amorphous indium gallium zinc oxide with an atomic ratio of In:Ga:Zn = 2:1:2, Ga atom (with a share of the trapped electrons; neighbours O at 1.86, 1.91 and 1.91 Å; nearest metal Ga at 2.57 Å; 1.65 Å from the defect) at an O vacancy (charge 0; the missing O was bonded to 2 Ga and 1 Zn; nearest metals Ga at 1.4 Å, Ga at 1.7 Å, Zn at 2.0 Å, Zn at 3.0 Å and In at 3.2 Å)
functional: HSE06 ΔSCF on r²SCAN geometries
remark: not checked against measurements; a learned potential made the glass
Ga 2p core-level shift (CLS) from the mean Ga binding energy in the pristine film: -0.38 eV

gas-phase reaction Si(OMe)4 + HF → SiF(OMe)3 + MeOH
functional: ωB97M-V//PBE0-D3(BJ)
remark: not checked against measurements
enthalpy of reaction at 298 K: -35.7 kJ/mol
Gibbs free energy of reaction at 298 K and 1 bar: -43 kJ/mol
Gibbs free energy of reaction at 500 K and 1 bar: -50 kJ/mol
Gibbs free energy of reaction at 700 K and 1 bar: -56 kJ/mol

porous carbon-doped oxide (SiCOH) with a methyl-to-silicon ratio of 2:3 (Si27C18O45H54 supercell), reaction Si-O + HF → Si-F + H-O of one molecule with one Si-O bond, at the bond with the lowest transition state found
functional: PBE0-D3(BJ) on r²SCAN+rVV10 geometries
remark: barely checked against measurements; the glass is a bond-switching model; probably about 0.2 eV too low, to judge by coupled cluster on molecules
activation energy relative to the molecule's lowest-energy state next to the bond: 1.19 eV

surface decomposition of Hf(NH3)* to Hf* + NH3* on the mixed Hf/N termination of HfN(100)
functional: optB88-vdW//rev-vdW-DF2
remark: the same calculation in rev-vdW-DF2 missed its lab check; the program warned about an electronic state
energy barrier for the surface reaction from the adsorbed initial state: 0.55 eV